monoclinic Mg2PdPtH8 [C2/m] was studied in r²SCAN+SOC, where its cell volume per atom equals 9.3 Å^3/atom.
Within TM, rhombohedral AcInSe2 [R-3m] is found to have a cell volume per atom of 33.1 Å^3/atom.
Within mBEEF, trigonal Rb2SrO2 [P-3m1] is found to have a cell volume per atom of 26.4 Å^3/atom.
Within GGA-PBEsol, CsKPbF6 [P3m1] is found to have a cell volume per atom of 18.3 Å^3/atom.
Within rVV10, monoclinic ZrTiTe4 [C2/m] (pressure: 3 GPa) is found to have a cell volume per atom of 27.6 Å^3/atom.
Within GGA-PBEsol, La4O4TeS [Cmmm] is found to have a cell volume per atom of 20.5 Å^3/atom.
Within LDA, hexagonal Zr2N2Se [P63/mmc] is found to have a cell volume per atom of 14.6 Å^3/atom.
cubic Rb2AgRhF6 [Fm-3m] was studied in GGA-PBEsol, where its cell volume per atom equals 16.1 Å^3/atom.
Within r²SCAN+SOC, hexagonal Ca2AuCuP2 [P-6m2] is found to have a cell volume per atom of 19.6 Å^3/atom.
Within PET-OMat-S (machine-learned potential), orthorhombic Ti3Co2IrAl6 [Cmmm] is found to have a cell volume per atom of 14.3 Å^3/atom.
hexagonal Y2ZrAl6 [P6/mmm] was studied in revTPSS, where its cell volume per atom equals 19.5 Å^3/atom.
Within HSE, orthorhombic Zn2Cd2SeTe3 [Amm2] is found to have a cell volume per atom of 30.5 Å^3/atom.
tetragonal La2SbSe [P4/mmm] was studied in r²SCAN+D3(BJ), where its cell volume per atom equals 31.5 Å^3/atom.
Within r²SCAN, orthorhombic Ti2MoAl [Ama2] is found to have a cell volume per atom of 16.0 Å^3/atom.
Within BEEF-vdW, Cd3ZnS3Te [P3m1] (-3% biaxial strain in the (0001) plane) is found to have a cell volume per atom of 26.4 Å^3/atom.
Within r²SCAN, InGa5Bi6 [P3m1] is found to have a cell volume per atom of 33.1 Å^3/atom.
Within LDA, rhombohedral In3Ga2B2P7 [R3m] is found to have a cell volume per atom of 19.4 Å^3/atom.
trigonal KCu3Se2 [P-3m1] was studied in PET-OMAD-S (machine-learned potential), where its cell volume per atom equals 24.8 Å^3/atom.
orthorhombic PtPd3 [Cmmm] was studied in GGA-PBEsol, where its cell volume per atom equals 14.6 Å^3/atom.
orthorhombic Ca6Ni3PdRh2 [Immm] was studied in r²SCAN+rVV10, where its cell volume per atom equals 19.6 Å^3/atom.
Within GGA-PBEsol, trigonal TlMgGaCl6 [P312] is found to have a cell volume per atom of 27.0 Å^3/atom.
cubic CaAg2In [Fm-3m] was studied in r²SCAN, where its cell volume per atom equals 21.5 Å^3/atom.
Within r²SCAN, In2CoNiSb2 [R3m] (-1% biaxial strain in the (10-10) plane) is found to have a cell volume per atom of 19.4 Å^3/atom.
Within MS-B86bl, cubic TiNiCuAl [F-43m] is found to have a cell volume per atom of 13.0 Å^3/atom.